Simulation summary

r2SCAN on HSE06 geometries run on ordered Hf0.5Zr0.5O2 (Pc, no. 7), pair made of a lanthanum substitutional on zirconium and a titanium substitutional on hafnium, polar orthorhombic phase, Hf and Zr in alternate (001) planes, charge -2, spin 1/2, about C1 symmetry, nucleus: Ti with 7 O at 1.92 to 2.48 Å, part of the defect and with the most spin (remark: not checked against measurements) finished: nuclear quadrupole coupling constant CQ of ⁴⁷Ti = -40.8 MHz
PBEsol on HSE06 geometries run on antiferrodistortive strontium titanium trioxide, silver substitutional on titanium, charge -2, spin 1/2, about Ci symmetry, nucleus: Ti with 6 O at 1.84 to 2.01 Å, 3.89 Å from the atom with the most spin, mean of 2 alike (remark: not checked against measurements; some of the distortion may be the host's own) finished: nuclear quadrupole coupling constant CQ of ⁴⁷Ti = -18.4 MHz
HSE06 hybrid DFT run on anatase titanium(IV) oxide (I41/amd, no. 141), nickel substitutional on titanium, charge -1, spin 1/2, about D2d symmetry, nucleus: Ti with 6 O at 1.93 to 2.03 Å, 2.99 Å from the atom with the most spin, mean of 4 alike (remark: not checked against measurements) finished: nuclear quadrupole coupling constant CQ of ⁴⁷Ti = -4.59 MHz, EFG asymmetry parameter η = 0.46
PBEsol on HSE06 geometries run on wurtzite aluminium nitride (P63mc, no. 186), pair made of a titanium substitutional on aluminum and an yttrium substitutional on aluminum, charge 0, spin 1/2, about Cs symmetry, nucleus: Ti with 4 N at 1.96 to 2.05 Å, part of the defect and with the most spin (remark: not checked against measurements) finished: nuclear quadrupole coupling constant CQ of ⁴⁷Ti = -21.9 MHz